Simulation summary

1. Ba2Ag4BiAs3 [No. 115], Ag_i^0 center, supercell size: 30 atoms, reference: pure elements: HSE06 hybrid DFT (remark: doubtful: it includes the strain energy of another functional's geometry) E_f 1.27 eV
2. Ba2NiCu [No. 160], V_Cu^0 center, supercell size: 28 atoms, reference: pure elements: SevenNet-l3i5 (machine-learned potential) E_f 0.25 eV
3. HfTiNi2Cu2In2 [No. 115], Ti_Hf^0 center, supercell size: 32 atoms, reference: pure elements: OFR2 (remark: doubtful: it includes the strain energy of another functional's geometry) E_f 0.33 eV
4. Y3Zn2Al7 [No. 166], Al_Zn^0 center, supercell size: 48 atoms, reference: pure elements: r2SCAN meta-GGA E_f 0.47 eV
5. Sn5Ge5Si6 [No. 156], Sn_i^0 center, supercell size: 48 atoms, reference: pure elements: PET-OMat-S (machine-learned potential) E_f 1.42 eV
6. KCrC4H4O10 [No. 12], F_i^0 center, supercell size: 40 atoms, reference: pure elements: r²SCAN+rVV10 (remark: doubtful: it includes the strain energy of another functional's geometry) E_f -1.18 eV
7. Sr2Zn7Al [No. 115], V_Zn^0 center (site 4 of 5), supercell size: 30 atoms, reference: pure elements: HSE06 hybrid DFT (remark: doubtful: it includes the strain energy of another functional's geometry) E_f 0.99 eV
8. alpha-quartz SiO2 [P3121], neutral O vacancy, 27-atom cell, O-rich: DFT (PBEsol) (remark: doubtful) E_f 5.42 eV
9. Cu2Al5 [No. 166], V_Al^0 center (next to 9 Al and 3 Cu), 49-atom simulation cell, Al-rich chemical potentials: MACE-MPA-0 (machine-learned potential) E_f 0.68 eV
10. Ga4PAsSb2 [No. 25], V_Sb^0 center, supercell size: 32 atoms, reference: pure elements: DFT-LDA (remark: doubtful: it includes the strain energy of another functional's geometry) E_f 2.41 eV
11. Ag3AuS2 [No. 15], O_i^0 center, supercell size: 24 atoms, reference: pure elements: r2SCAN meta-GGA E_f -0.12 eV
12. LiGaMn2O6 [No. 146], V_O^0 center (site 1 of 2), supercell size: 40 atoms, reference: pure elements: HSE06 hybrid DFT (remark: doubtful: it includes the strain energy of another functional's geometry) E_f 2.82 eV
13. Pt7Sn [No. 225], V_Pt^0 center (next to 12 Pt), 32-atom simulation cell, Pt-rich chemical potentials: HSE06 hybrid DFT (remark: doubtful: it includes the strain energy of another functional's geometry) E_f 1.25 eV
14. Rh2PdSb [No. 139], V_Pd^0 center, supercell size: 32 atoms, reference: pure elements: r2SCAN meta-GGA E_f 0.24 eV
15. Ni5Si2 [No. 66], V_Ni^0 center (12-fold site), 28-atom simulation cell, Si-rich chemical potentials: MACE-MPA-0 (machine-learned potential) E_f 0.47 eV
16. BaCuCrAs2 [No. 119], Cr_Cu^0 center, supercell size: 25 atoms, reference: pure elements: PET-OMat-S (machine-learned potential) E_f 0.48 eV
17. Na10SrSn12 [I-43m], neutral H interstitial, 46-atom cell, from the pure elements: MACE-MPA-0 (machine-learned potential) E_f 0.48 eV
18. Na2MnSnSe4 [No. 82], V_Na^0 center (site 2 of 2), supercell size: 32 atoms, reference: pure elements: r²SCAN+rVV10 (remark: doubtful: it includes the strain energy of another functional's geometry) E_f 3.09 eV
19. calcium tungstate (CaWO4) [No. 15], V_W^0 center, supercell size: 24 atoms, reference: pure elements: DFT (PBEsol) E_f 12.21 eV
20. Cd3ZnS2Te2 [No. 25], V_S^0 center (next to 4 Cd), supercell size: 32 atoms, reference: pure elements: PET-OMat-S (machine-learned potential) E_f 2.49 eV
21. CaIrSn [No. 157], V_Ir^0 center (next to 6 Ca and 3 Sn), supercell size: 27 atoms, reference: pure elements: revTPSS (remark: doubtful: it includes the strain energy of another functional's geometry) E_f 0.19 eV
22. V4W3 [No. 139], v_V^0 center (site 2 of 2), 35-atom simulation cell, V-rich chemical potentials: PET-MAD-S 1.6 (machine-learned potential) E_f 3.77 eV
23. CdZn5S3Se3 [R3], neutral S vacancy (site 1 of 3), 24-atom cell, from the pure elements: AM05 (remark: doubtful: it includes the strain energy of another functional's geometry) E_f 3.51 eV
24. copper aluminum diselenide (CuAlSe2) [No. 84], V_Se^0 center, supercell size: 32 atoms, reference: pure elements: DFT-LDA (remark: doubtful: it includes the strain energy of another functional's geometry) E_f 2.39 eV
25. SrCaGa4O8 [No. 44], V_O^0 center (site 2 of 3), supercell size: 28 atoms, reference: pure elements: DFT (PBEsol) E_f 3.65 eV
26. Y2IrNi3Ga4 [No. 115], V_Ga^0 center (site 1 of 3), supercell size: 30 atoms, reference: pure elements: DFT (PBEsol) E_f 1.72 eV
27. Zr2TaGe2 [No. 127], V_Zr^0 center, supercell size: 40 atoms, reference: pure elements: HSE06 hybrid DFT (remark: doubtful: it includes the strain energy of another functional's geometry) E_f 4.47 eV
28. TiPd7 [No. 225], Ti_Pd^0 center (next to 10 Pd and 2 Ti), 32-atom simulation cell, Ti-rich chemical potentials: PET-MAD-S 1.6 (machine-learned potential) E_f -2.03 eV
29. SrRh4Ga6 [No. 187], Sr_i^0 center, supercell size: 33 atoms, reference: pure elements: r2SCAN meta-GGA E_f 4.33 eV
30. HfZr2TiN4 [No. 119], Hf_Ti^0 center, supercell size: 32 atoms, reference: pure elements: MACE-MPA-0 (machine-learned potential) E_f -0.36 eV
31. CaY2Al9 [No. 166], Y_Ca^0 center, supercell size: 48 atoms, reference: pure elements: revTPSS (remark: doubtful: it includes the strain energy of another functional's geometry) E_f -0.51 eV
32. ZrPtAl [No. 190], Zr_Pt^0 center (next to 6 Al and 3 Zr), supercell size: 36 atoms, reference: pure elements: DFT (PBEsol) E_f 3.83 eV